delta-molybdenum mononitride (space group P63mc) was studied in r2SCAN+rVV10, where its net magnetization equals 0.00 Bohr magnetons per atom.

CdSe2O5 (space group C2/c) was studied in r²SCAN, where its net magnetization equals 0.00 Bohr magnetons per atom.

Zn2TaN3 (space group P31m) was studied in HSE, where its net magnetization equals 0.00 Bohr magnetons per atom.

Within r²SCAN, yttrium dialuminide (YAl2) (space group Fd-3m) is found to have a net magnetization of 0.00 Bohr magnetons per atom.

Within r2SCAN+rVV10, LaP7 (space group P21/c) is found to have a net magnetization of 0.00 Bohr magnetons per atom.

PtGe32Si31 (space group P-43m) was studied in r²SCAN, where its net magnetization equals 0.00 Bohr magnetons per atom.

Within r2SCAN+U, FeAlO3 (space group R-3) is found to have a net magnetization of 0.00 Bohr magnetons per atom. Experiment gives FeAlO3 (orthorhombic, Pna21) a saturation moment per atom of 0.08 μB (powder, approximate, spontaneous magnetization per Fe).

Within HSE, ordered Mg0.25Zn0.75Te (space group I-42m) is found to have a net magnetization of 0.00 Bohr magnetons per atom.

Within r²SCAN, Ba3Mo2O7 (space group I4/mmm) is found to have a net magnetization of 0.00 Bohr magnetons per atom.

ZrCo3Ga2 (space group P-3m1) was studied in r²SCAN, where its net magnetization equals 0.00 Bohr magnetons per atom.

Within r²SCAN, Nb3S4 (space group P63/m) is found to have a net magnetization of 0.00 Bohr magnetons per atom.

TlSmS2 (space group R-3m) was studied in r2SCAN+rVV10 (remark: 4f moments left out), where its net magnetization equals 0.00 Bohr magnetons per atom.

Within r2SCAN+rVV10, Tl2Cu2SnTe4 (space group Ibam) is found to have a net magnetization of 0.00 Bohr magnetons per atom.

antiperovskite lithium oxybromide was studied in r2SCAN+rVV10, where its net magnetization equals 0.00 Bohr magnetons per atom.

Cu7Zn4Sn (space group P-1) was studied in r²SCAN, where its net magnetization equals 0.00 Bohr magnetons per atom.

Within DFT-LDA, Zn5In2S8 (space group I-4m2) is found to have a net magnetization of 0.00 Bohr magnetons per atom.